* AlInO3 in R3c: GGA-PBEsol formation energy per atom -2.32 eV/atom
* Ru4HfCaGe4 in C2/m: MACE-MPA-0 (machine-learned potential) formation energy per atom -0.43 eV/atom
* In4PAs3 in Pc: optB88-vdW (remark: doubtful: it includes the strain energy of another functional's geometry) formation energy per atom -0.18 eV/atom
* NbTaNa2O6 in R3: LDA (remark: doubtful: it includes the strain energy of another functional's geometry) formation energy per atom -2.88 eV/atom
* Au2Ag3In5Ga2 in Cm: GGA-PBEsol formation energy per atom -0.02 eV/atom
* B2NP in Pmm2: PBE+D3(BJ) formation energy per atom -0.23 eV/atom
* AlIn6P5As2 in R3m: GGA-PBE (remark: doubtful: it includes the strain energy of another functional's geometry) formation energy per atom -0.26 eV/atom
* Ga3FeYGe in I4mm: GGA-PBE formation energy per atom -0.40 eV/atom
* chalcopyrite InLiTe2: GGA-PBEsol formation energy per atom -0.58 eV/atom
* AlSc2YN4 in P4/mmm: MACE-MPA-0 (machine-learned potential) formation energy per atom -1.55 eV/atom
* Be2CaGe2 in P4/nmm: r²SCAN formation energy per atom -0.31 eV/atom
* AlZr3 in Pm-3n: GGA-PBE (remark: doubtful: it includes the strain energy of another functional's geometry) formation energy per atom -0.24 eV/atom